Q: What does SCAN give for monoclinic Al2TaC2 in C2/m, monoclinic (C2/m site ordering) (remark: doubtful: it includes the strain energy of another functional's geometry)?
A: The energy relative to the C2/c order is 3.884 meV/atom.